With PBE, we obtain for KBiZrTiO₆ (space group Cm, #8) a K-site bond length averaged over the 4 nearest neighbours of 2.827 Å.

Calculations on SnSi4C5 (space group I-4) with PBEsol yield a lattice parameter a of 7.079 Å, a length of lattice vector c of 4.493 Å, a crystallographic density D_x of 4.295 g cm⁻³ and a mean nearest-neighbor separation of 1.912 Å.

With PBE, we obtain for Fe₃CoPt₂ (space group P3m1, #156) (remark: doubtful: it includes the strain energy of another functional's geometry) a formation energy of 0.10 eV per atom.

With rev-vdW-DF2, we obtain for WVS2Se2 (space group P3m1) a magnetic moment per atom of 0.13 μB per atom.

With PBE, we obtain for BiSi₂NbO₈ (space group I4̄m2, #119) an orientationally averaged effective hole mass (harmonic average) of 0.592 m_0.

Calculations on CuPt-ordered In₀.₅Ga₀.₅Sb (space group R3m, #160) (-1.5% (0001) biaxial strain) with r²SCAN yield a calculated band-gap energy of 0.00 eV. In experiments on unstrained In0.5Ga0.5Sb (alloy, F-43m), the band gap is 0.43 eV.

Calculations on Zn₄S₃O (space group Cm, #8) (-2.4% (010) biaxial strain) with PBEsol+D3 yield a calculated smallest direct gap of 0.981 eV.

With PBEsol, we obtain for Li2NbOsS6 (space group R-3) (at 6 GPa) a calculated band-gap energy of 0.00 eV.

Calculations on HfTiNiSi₂ (space group I4̄m2, #119) with SevenNet-l3i5 (machine-learned potential) yield a frequency of the lowest Γ-point optical mode (negative values denote imaginary frequencies) of 68.99 cm⁻¹.

With PBE, we obtain for SrNbO₂Se (space group P4/mmm, #123) (using the SrNbO₂S cell parameters) a D(E) averaged from about 0.2 eV below to about 0.2 eV above E_F of 0.260 states/eV per atom.

Calculations on ordered GaTe₀.₅Se₀.₅ (space group P6̄m2, #187) (P = 1 GPa) with PBE+D3(BJ) (remark: without LO-TO splitting) yield a highest Γ-point phonon frequency of 297 cm⁻¹.

Calculations on 2H delafossite CuGaO₂ (-1% (0001) biaxial strain) with PBE yield a lattice parameter a of 2.991 Å, a length of lattice vector c of 11.62 Å, a crystallographic density D_x of 6.097 g cm⁻³, a mean nearest-neighbor separation of 1.908 Å, a minimum distance from Cu to its nearest neighbors of 1.874 Å and a maximum first-shell Cu–neighbour separation r_max of 1.874 Å. Experiment gives unstrained CuGaO2 (R-3m) a density of 6.034 g/cm³ (X-ray).

Calculations on ordered Si₀.₅Ge₀.₂₅Sn₀.₂₅ (space group P3m1, #156) (-1.5% (0001) biaxial strain) with r²SCAN yield an E_strain of 6.123 meV atom⁻¹ and a mean in-plane normal stress in the tension-positive convention of -2.690 GPa.

Calculations on LuRu3C (space group Pm-3m) (+2.4% biaxial strain in the (110) plane) with PBEsol yield a cell volume per atom of 14.0 Å3/atom.

With r2SCAN0, we obtain for ordered In₀.₄Ga₀.₆P (space group R3m, #160) a calculated band-gap energy of 2.57 eV. As measured, In0.4Ga0.6P (alloy, F-43m) has an optical gap of 1.85 eV (continuous film 3-3.5 nm thick on GaP(111), made by In ion implantation and annealing, optical absorption edge extrapolation).

Calculations on ReO3-type WO₃ (+2% [001] uniaxial strain, lateral dimensions fixed) with PBEsol yield a frequency of the lowest Γ-point optical mode (negative values denote imaginary frequencies) of -354.8 cm⁻¹.